Simulation summary

CdAsP (space group C2) was studied in PET-OMat-S (machine-learned potential), where its isotropic shear modulus μ (Hill approximation) equals 20.28 GPa, its modulus of elasticity (Hill average) equals 51.35 GPa, its VRH Poisson's ratio equals 0.266, its polycrystalline longitudinal sound velocity equals 3.615 km s⁻¹, its polycrystalline transverse sound velocity equals 2.042 km s⁻¹ and its θ_D from elastic constants equals 231.7 K.

AuPd4NiSn2 (space group Amm2) was studied in SevenNet-0 (machine-learned potential), where its isotropic shear modulus μ (Hill approximation) equals 16.58 GPa, its modulus of elasticity (Hill average) equals 47.85 GPa, its VRH Poisson's ratio equals 0.443, its polycrystalline longitudinal sound velocity equals 3.744 km s⁻¹, its polycrystalline transverse sound velocity equals 1.197 km s⁻¹ and its θ_D from elastic constants equals 159.4 K.

Within PET-MAD-S 1.6 (machine-learned potential), HfPd9Ga2 (space group P4/mmm) (on the lattice of HfPd9Sn2) is found to have an isotropic shear modulus μ (Hill approximation) of 46.19 GPa, a modulus of elasticity (Hill average) of 122.4 GPa, an elastic constant C11 of 166.2 GPa, an elastic constant C12 of 99.38 GPa, an elastic constant C13 of 91.42 GPa and an elastic constant C33 of 150.8 GPa.

KRbCd2Ru2Cl12 (space group C2) was studied in PET-OMat-S (machine-learned potential), where its isotropic shear modulus μ (Hill approximation) equals 6.40 GPa, its modulus of elasticity (Hill average) equals 16.95 GPa, its VRH Poisson's ratio equals 0.324, its polycrystalline longitudinal sound velocity equals 2.871 km s⁻¹, its polycrystalline transverse sound velocity equals 1.466 km s⁻¹ and its θ_D from elastic constants equals 156.9 K.

Within PET-OMat-S (machine-learned potential), NiCoSn8 (space group C222) is found to have an isotropic shear modulus μ (Hill approximation) of 29.05 GPa, a modulus of elasticity (Hill average) of 73.73 GPa, a VRH Poisson's ratio of 0.269, a polycrystalline longitudinal sound velocity of 3.462 km s⁻¹, a polycrystalline transverse sound velocity of 1.947 km s⁻¹ and a θ_D from elastic constants of 226.4 K.

Within PET-OMat-S (machine-learned potential), FeSbO4 (space group C2) is found to have an isotropic shear modulus μ (Hill approximation) of 11.33 GPa, a modulus of elasticity (Hill average) of 27.50 GPa, a highest Gamma-point phonon wavenumber of the calculated cell of 838.5 1/cm, a VRH Poisson's ratio of 0.214, a polycrystalline longitudinal sound velocity of 3.186 km s⁻¹ and a polycrystalline transverse sound velocity of 1.922 km s⁻¹.

Ca2Pt (space group Fm-3m) was studied in SevenNet-l3i5 (machine-learned potential), where its isotropic shear modulus μ (Hill approximation) equals 14.47 GPa, its modulus of elasticity (Hill average) equals 38.96 GPa, its elastic constant C11 equals 60.90 GPa, its elastic constant C12 equals 28.64 GPa, its elastic constant C13 equals 37.37 GPa and its elastic constant C33 equals 52.71 GPa.

Zn3PbHg2S6 (space group P1) (on the lattice of Zn3CdHg2S6) was studied in GGA-PBEsol, where its isotropic shear modulus μ (Hill approximation) equals 11.42 GPa, its modulus of elasticity (Hill average) equals 32.65 GPa, its VRH Poisson's ratio equals 0.429, its polycrystalline longitudinal sound velocity equals 3.821 km s⁻¹ and its polycrystalline transverse sound velocity equals 1.347 km s⁻¹.

Within SevenNet-l3i5 (machine-learned potential), CrRh6Au (space group P4/mmm) is found to have an isotropic shear modulus μ (Hill approximation) of 67.67 GPa, a modulus of elasticity (Hill average) of 186.3 GPa, an elastic constant C11 of 318.3 GPa, an elastic constant C12 of 248.2 GPa, an elastic constant C13 of 217.4 GPa and an elastic constant C33 of 281.6 GPa.

HgGaSbSe (space group R3m) was studied in SevenNet-l3i5 (machine-learned potential), where its isotropic shear modulus μ (Hill approximation) equals 15.31 GPa, its modulus of elasticity (Hill average) equals 39.90 GPa, its elastic constant C11 equals 54.08 GPa, its elastic constant C12 equals 22.98 GPa, its elastic constant C13 equals 20.84 GPa and its elastic constant C33 equals 67.33 GPa.

Within HSE06 hybrid DFT, CaCrCl6 (space group R-3) is found to have an isotropic shear modulus μ (Hill approximation) of 11.83 GPa, a modulus of elasticity (Hill average) of 29.49 GPa, an elastic constant C11 of 31.73 GPa, an elastic constant C12 of 6.84 GPa, an elastic constant C13 of 14.91 GPa and an elastic constant C33 of 43.37 GPa.

V6RhGa (space group Pm-3) was studied in PET-OMAD-S (machine-learned potential), where its isotropic shear modulus μ (Hill approximation) equals 78.00 GPa, its modulus of elasticity (Hill average) equals 205.5 GPa, its elastic constant C11 equals 316.6 GPa, its elastic constant C12 equals 123.2 GPa, its elastic constant C44 equals 67.53 GPa and its VRH Poisson's ratio equals 0.318.